* Nd(OH)2Cl (P21/m): DFT-r2SCAN elastic constant C46 2.7 GPa
* CoFe2Br8 (C2/m): r2SCAN+U+rVV10 E_form -0.6 eV atom⁻¹
* Rh2TiGa (Fm-3m): DFT-r2SCAN volume-normalised absorption cross-section of a small spherical particle in water over 400–700 nm 6.3 μm²/μm³, volume-normalised absorption cross-section of a small spherical particle in water over 700–1350 nm 5.4 μm²/μm³
* YSc2AgC (P4/mmm): DFT-r2SCAN bare Drude plasma energy 2.86 eV, lowest of the three principal unscreened plasma energies 1.89 eV, lowest plasmon energy ħω_pl 12.70 eV, α_s (opaque sample) 54 %, T_vis of a 10 nm film 30 %, width of the hyperbolic region 0.00 eV
* C18H11IN2O (P-1): r2SCAN+rVV10 magnitude of e²qQ/h at the I site 1806 MHz, highest I NQR frequency 541 MHz
* Mg2ZrSn (P4/mmm): DFT-r2SCAN perceptual lightness L* 75, colour parameter a* 2, CIELAB b* 3, colour coordinate C* (CIELAB) 4
* CuMnCrS4 (Imma): DFT-r2SCAN incompressibility 93 GPa
* LuNi4As2 (P42/mnm): DFT-r2SCAN width of the hyperbolic region 0.00 eV, ⟨ε_2^inter⟩ (800–2500 nm) 42
* CaYAuSe3 (Pnma): DFT-r2SCAN per-atom electron population of the occupied Y(4d) states 1.9, per-atom electron population of the occupied Au(5d) states 9.7, DOS-weighted average of E − E_VBM over occupied Au 5d states -4.15 eV, per-atom electron population of the occupied Se(4p) states 4.9, DOS-weighted average of E − E_VBM over occupied Se 4p states -2.79 eV
* Y2Sc (R3m): DFT-r2SCAN bare Drude plasma energy 2.53 eV, lowest of the three principal unscreened plasma energies 1.48 eV, lowest plasmon energy ħω_pl 12.12 eV, plasmonic figure of merit −ε′/ε″ at 633 nm 0.12, α_s (opaque sample) 44 %, T_vis of a 10 nm film 26 %
* ZrTi2In5 (I4/mmm): DFT-r2SCAN magnitude of e²qQ/h at the Ti site 19.8 MHz, highest Ti NQR frequency 4.25 MHz
* CaIrGe (Pnma): DFT-r2SCAN unscreened plasma frequency 3.55 eV, Fermi velocity v_F (rms) 4.43 ×10⁵ m/s, ρ·λ 18.0 ×10⁻¹⁶ Ω m², minimum plasma energy ħω_p 2.48 eV, largest principal value of ω_p 4.33 eV, ρ_0λ along the best axis 12.5 ×10⁻¹⁶ Ω m²
* Tl6BrCl5 (C2/m): r2SCAN+rVV10 mean atomic volume 33 Å³/atom
* LaPt2Ge2 (P21/c): DFT-r2SCAN elastic constant C46 -2.0 GPa
* RbK3(SeO4)2 (P-3m1): DFT-r2SCAN E_form -1.5 eV atom⁻¹
* Na3AgPu2S6 (C2/m): r2SCAN shifted to the HSE06 gap static refractive index n(0) 2.69, electronic dielectric constant 7.26, n(589 nm) 2.42, birefringence Δn at long wavelengths 0.570, Δn(589 nm) 0.669, direct-transition absorption onset at α = 1 × 10⁴ cm⁻¹ 1.36 eV